DFT results

1. Ni2ZrCaAs2 [No. 194]: DFT (r2SCAN) superconducting transition temperature for μ* = 0.10 0.51 K, superconducting transition temperature for μ* = 0.16 0.00 K
2. CaGaSn [P63/mmc]: PBEsol with spin–orbit coupling superconducting transition temperature for μ* = 0.10 0.00 K, superconducting transition temperature for μ* = 0.16 0.00 K
3. CsCl-type CdLu [No. 221]: DFT (r2SCAN) superconducting transition temperature for μ* = 0.10 0.00 K, superconducting transition temperature for μ* = 0.16 0.00 K
4. Zn5Pd4Rh [No. 123]: DFT (r2SCAN) superconducting transition temperature for μ* = 0.10 0.00 K, superconducting transition temperature for μ* = 0.16 0.00 K
5. orthorhombic W2C: PBEsol with spin–orbit coupling superconducting transition temperature for μ* = 0.10 7.4 K, superconducting transition temperature for μ* = 0.16 4.1 K
6. Sc4AsP3 [Cmmm]: DFT (r2SCAN) superconducting transition temperature for μ* = 0.10 0.00 K, superconducting transition temperature for μ* = 0.16 0.00 K
7. NbScB4 [No. 71]: DFT (r2SCAN) superconducting transition temperature for μ* = 0.10 0.00 K, superconducting transition temperature for μ* = 0.16 0.00 K
8. AlNi2Mg3 [No. 227]: DFT (r2SCAN) superconducting transition temperature for μ* = 0.10 0.00 K, superconducting transition temperature for μ* = 0.16 0.00 K
9. cubic LuH2: DFT (r2SCAN) superconducting transition temperature for μ* = 0.10 0.20 K, superconducting transition temperature for μ* = 0.16 0.00 K
10. Heusler Ni2TiGa [Fm-3m]: DFT (r2SCAN) superconducting transition temperature for μ* = 0.10 6.1 K, superconducting transition temperature for μ* = 0.16 3.6 K
11. CoMo2B2 [No. 71]: DFT (r2SCAN) superconducting transition temperature for μ* = 0.10 0.57 K, superconducting transition temperature for μ* = 0.16 0.00 K
12. Nb7B4C4 [No. 71]: DFT (r2SCAN) superconducting transition temperature for μ* = 0.10 1.2 K, superconducting transition temperature for μ* = 0.16 0.18 K